According to TASK on r2SCAN geometries, InSb (F-43m) with B on 3.12% of the In sites (4.5×10²⁰ cm⁻³) (periodic array of neutral dopants, at the undoped r2SCAN+rVV10 lattice, no spin-orbit coupling) (remark: not checked against measurements) has a calculated energy gap of the pure host crystal of 0.403 eV and a calculated energy gap between the highest occupied and lowest unoccupied bands of the doped cell on the k-point mesh of 0.224 eV.

According to DFT-r2SCAN, heavily arsenic-doped InP (F-43m, 1.2×10²¹ dopant atoms/cm³ on 6.25% of the phosphorus sites) (periodic dopant array, charge state q = 0, cell fixed to the undoped r2SCAN+rVV10 lattice, no SOC) (remark: not checked against measurements) has a calculated energy gap of the pure host crystal of 1.076 eV and a calculated energy gap between the highest occupied and lowest unoccupied bands of the doped cell on the k-point mesh of 1.047 eV.

At the HSE06 on r2SCAN geometries level, 4H-SiC (space group P6₃mc) with 1.56% of the Si atoms replaced by V (7.6×10²⁰ cm⁻³) (neutral dopants periodically arranged on quasi-cubic sites (4 C neighbors, C<sub>s</sub> symmetry), undoped lattice constants from r2SCAN, SOC omitted) (remark: not checked against measurements) shows a calculated energy gap of the pure host crystal of 3.136 eV.

According to TASK on r2SCAN geometries, Se-site-doped ZnSe (F-43m) with 3.4×10²⁰ P atoms per cm³ (1.56% of that sublattice) (non-SOC calculation, ordered array of neutral impurities, host at its undoped r2SCAN lattice constants) (remark: not checked against measurements) has a calculated energy gap of the pure host crystal of 2.810 eV.

At the DFT-r2SCAN level, BP (F-43m) with Ge on 3.12% of the B sites (1.3×10²¹ cm⁻³) (periodic array of neutral dopants, at the undoped r2SCAN lattice, no spin-orbit coupling) (remark: not checked against measurements) shows a calculated energy gap of the pure host crystal of 1.412 eV.

At the DFT-r2SCAN level, InGaZnO<sub>4</sub> (space group R3m) with 4% Ta substitution on the In sublattice (4.9×10²⁰ cm⁻³) (ordered uncharged dopants in a crystal with separate gallium and zinc layers, r2SCAN-optimized lattice of the undoped material, spin-orbit effects ignored) (remark: not checked against measurements) shows a calculated energy gap of the pure host crystal of 1.749 eV.

At the HSE06 on r2SCAN geometries level, crystalline Si<sub>3</sub>Ge (P-4m2) with 3.8×10²⁰ cm⁻³ of Te impurities at 1.04% Si-site occupancy (ordered alloy, charge-neutral dopants repeated periodically, Si_2Ge_2-coordinated site, cell at the pristine-host r2SCAN lattice, site symmetry mm2 (C2v), spin-orbit omitted) (remark: not checked against measurements) shows a calculated energy gap of the pure host crystal of 0.905 eV.

At the LAK on r2SCAN geometries level, tellurium-doped diamond (Fd-3m, 3.12% of C sites substituted, 5.5×10²¹ cm⁻³) (ordered neutral dopants, r2SCAN lattice parameters of the pristine host, site symmetry 3m, spin-orbit coupling neglected) (remark: not checked against measurements) shows a calculated energy gap of the pure host crystal of 4.751 eV.

At the r2SCAN on r2SCAN+rVV10 geometries level, HfS2 (P-3m1) with P on 2.08% of the S sites (6.2×10²⁰ cm⁻³) (bulk layered structure, periodically repeated neutral impurities, r2SCAN+rVV10 lattice of the pure host, spin-orbit coupling not included) (remark: not checked against measurements) shows a calculated energy gap of the pure host crystal of 1.388 eV and a calculated energy gap between the highest occupied and lowest unoccupied bands of the doped cell on the k-point mesh of 0.330 eV.

According to DFT-r2SCAN, heavily gallium-doped ZnSe (F-43m, 1.4×10²¹ dopant atoms/cm³ on 6.25% of the zinc sites) (non-SOC calculation, ordered array of neutral impurities, host at its undoped r2SCAN lattice constants) (remark: not checked against measurements) has a calculated energy gap of the pure host crystal of 1.850 eV.

At the r2SCAN on r2SCAN+rVV10 geometries level, 2H-MoTe2 (P63/mmc) with Ru on 4.17% of the Mo sites (5.4×10²⁰ cm⁻³) (bulk layered crystal, periodic array of neutral dopants, at the undoped r2SCAN+rVV10 lattice, site symmetry mm2, no spin-orbit coupling) (remark: not checked against measurements) shows a calculated energy gap of the pure host crystal of 0.878 eV.

At the r2SCAN on r2SCAN+rVV10 geometries level, 2H-phase MoTe<sub>2</sub> (P63/mmc) with 3.12% V-for-Mo substitution (dopant concentration 4.1×10²⁰ cm⁻³) (bulk layered structure, periodically repeated neutral impurities, r2SCAN+rVV10 lattice of the pure host, spin-orbit coupling not included) (remark: not checked against measurements) shows a calculated energy gap of the pure host crystal of 0.878 eV.

At the LAK on r2SCAN+rVV10 geometries level, 2H-phase MoTe<sub>2</sub> (P63/mmc) with 2.08% Se-for-Te substitution (dopant concentration 5.4×10²⁰ cm⁻³) (bulk layered structure, periodically repeated neutral impurities, r2SCAN+rVV10 lattice of the pure host, spin-orbit coupling not included) (remark: not checked against measurements) shows a calculated energy gap of the pure host crystal of 0.942 eV and a calculated energy gap between the highest occupied and lowest unoccupied bands of the doped cell on the k-point mesh of 0.941 eV.

At the LAK on r2SCAN geometries level, AlP (F-43m) with O on 6.25% of the P sites (1.5×10²¹ cm⁻³) (periodic array of neutral dopants, at the undoped r2SCAN lattice, site symmetry 3m, no spin-orbit coupling) (remark: not checked against measurements) shows a calculated energy gap of the pure host crystal of 2.399 eV.

According to TASK on r2SCAN geometries, Cd-site-doped CdTe (F-43m) with 9.0×10²⁰ Cu atoms per cm³ (6.25% of that sublattice) (periodic dopant array, charge state q = 0, cell fixed to the undoped r2SCAN+rVV10 lattice, no SOC) (remark: not checked against measurements) has a calculated energy gap of the pure host crystal of 1.994 eV.

At the DFT-r2SCAN level, crystalline Si<sub>3</sub>Ge (P-4m2) with 1.9×10²⁰ cm⁻³ of Sb impurities at 0.521% Si-site occupancy (ordered alloy, charge-neutral dopants repeated periodically, Si_2Ge_2-coordinated site, cell at the pristine-host r2SCAN lattice, site symmetry mm2 (C2v), spin-orbit omitted) (remark: not checked against measurements) shows a calculated energy gap of the pure host crystal of 0.553 eV.

At the HSE06 on r2SCAN geometries level, AlAs (F-43m) with C on 6.25% of the Al sites (1.4×10²¹ cm⁻³) (periodic array of neutral dopants, at the undoped r2SCAN lattice, no spin-orbit coupling) (remark: not checked against measurements) shows a calculated energy gap of the pure host crystal of 2.085 eV and a calculated doped-minus-undoped band gap difference using the host-like band edges of -0.060 eV.

At the TASK on r2SCAN geometries level, Ga-site-doped GaP (F-43m) with 7.7×10²⁰ Zn atoms per cm³ (3.12% of that sublattice) (non-SOC calculation, ordered array of neutral impurities, host at its undoped r2SCAN lattice constants) (remark: not checked against measurements) shows a calculated energy gap of the pure host crystal of 2.371 eV.

At the LAK on r2SCAN geometries level, heavily magnesium-doped GaP (F-43m, 1.5×10²¹ dopant atoms/cm³ on 6.25% of the gallium sites) (non-SOC calculation, ordered array of neutral impurities, host at its undoped r2SCAN lattice constants) (remark: not checked against measurements) shows a calculated energy gap of the pure host crystal of 2.241 eV.

According to HSE06 on r2SCAN geometries, heavily carbon-doped AlP (F-43m, 1.5×10²¹ dopant atoms/cm³ on 6.25% of the aluminum sites) (non-SOC calculation, ordered array of neutral impurities, host at its undoped r2SCAN lattice constants) (remark: not checked against measurements) has a calculated energy gap of the pure host crystal of 2.284 eV.

According to LAK on r2SCAN geometries, In-site-doped InAs (F-43m) with 5.6×10²⁰ Hf atoms per cm³ (3.12% of that sublattice) (periodic dopant array, charge state q = 0, cell fixed to the undoped r2SCAN+rVV10 lattice, no SOC) (remark: not checked against measurements) has a calculated energy gap of the pure host crystal of 0.588 eV.

According to HSE06 on r2SCAN geometries, MgZnO<sub>2</sub> (Pmc21) with 6.25% of the Mg sites occupied by W (1.3×10²¹ cm⁻³) (ordered-alloy crystal, periodically repeated neutral dopant, fixed undoped r2SCAN cell, mirror-only (m) site, no spin–orbit coupling) (remark: not checked against measurements) has a calculated energy gap of the pure host crystal of 3.844 eV.

At the LAK on r2SCAN geometries level, GaAs (F-43m) with Sc on 1.56% of the Ga sites (3.4×10²⁰ cm⁻³) (periodic array of neutral dopants, at the undoped r2SCAN lattice, no spin-orbit coupling) (remark: not checked against measurements) shows a calculated energy gap of the pure host crystal of 1.416 eV and a calculated energy gap between the highest occupied and lowest unoccupied bands of the doped cell on the k-point mesh of 1.470 eV.

At the LAK on r2SCAN+rVV10 geometries level, I-substituted 2H-MoTe<sub>2</sub> (P63/mmc, 6.25% of the Te sublattice, 1.6×10²¹ dopants/cm³) (bulk layered, fixed cell of the undoped crystal (r2SCAN+rVV10), periodic neutral dopants, 3m site, SOC excluded) (remark: not checked against measurements) shows a calculated energy gap of the pure host crystal of 0.942 eV.

According to TASK on r2SCAN geometries, 4H-SiC (P63mc) doped with 7.6×10²⁰ cm⁻³ Ti (1.56% of the Si sublattice) (uncharged dopants in a regular array, each on a quasi-cubic site next to 4 carbon atoms, r2SCAN lattice as before doping, 3m symmetry at the dopant, SOC ignored) (remark: not checked against measurements) has a calculated energy gap of the pure host crystal of 2.955 eV.

According to HSE06 on r2SCAN geometries, Si3Ge (P-4m2) with Mg on 6.25% of the Ge sites (7.5×10²⁰ cm⁻³) (ordered alloy, periodic array of neutral dopants, at the undoped r2SCAN lattice, no spin-orbit coupling) (remark: not checked against measurements) has a calculated energy gap of the pure host crystal of 0.908 eV.

At the HSE06 on r2SCAN geometries level, cerium-doped cubic SrTiO<sub>3</sub> (space group Pm-3m), 12.5% Ti-site substitution, 2.1×10²¹ cm⁻³ (non-SOC calculation, ordered array of neutral impurities, host at its undoped r2SCAN lattice constants) (remark: not checked against measurements) shows a calculated energy gap of the pure host crystal of 3.307 eV.

According to DFT-r2SCAN, 4H-SiC (P63mc) with Be on 1.56% of the Si sites (7.6×10²⁰ cm⁻³) (periodic array of neutral dopants, site beside 4 C (hexagonal), at the undoped r2SCAN lattice, site symmetry 3m, no spin-orbit coupling) (remark: not checked against measurements) has a calculated energy gap of the pure host crystal of 2.605 eV.

At the DFT-r2SCAN level, As-site-doped InAs (F-43m) with 5.6×10²⁰ P atoms per cm³ (3.12% of that sublattice) (periodic dopant array, charge state q = 0, cell fixed to the undoped r2SCAN+rVV10 lattice, no SOC) (remark: not checked against measurements) shows a calculated energy gap of the pure host crystal of 0.128 eV and a calculated energy gap between the highest occupied and lowest unoccupied bands of the doped cell on the k-point mesh of 0.138 eV.

At the HSE06 on r2SCAN geometries level, Al-site-doped AlSb (F-43m) with 5.4×10²⁰ Ge atoms per cm³ (3.12% of that sublattice) (periodic dopant array, charge state q = 0, cell fixed to the undoped r2SCAN+rVV10 lattice, no SOC) (remark: not checked against measurements) shows a calculated energy gap of the pure host crystal of 1.739 eV and a calculated doped-minus-undoped band gap difference using the host-like band edges of 0.026 eV.

According to HSE06 on r2SCAN geometries, In<sub>2</sub>O<sub>3</sub> (Ia-3) doped with tellurium to 9.5×10²⁰ cm⁻³ (3.12% of the indium sites) (periodic supercell, dopant charge state q = 0, site next to 6 O, undoped r2SCAN cell parameters, site point group 3, SOC not included) (remark: not checked against measurements) has a calculated energy gap of the pure host crystal of 2.587 eV.